According to DFT (PBEsol), CsK2Nb3O9 (space group P3m1) (remark: doubtful: the cell and its end members may not have kept one structure) has an E_mix (ref. KNbO3 and CsNbO3, both R3m) of 15.47 meV atom⁻¹.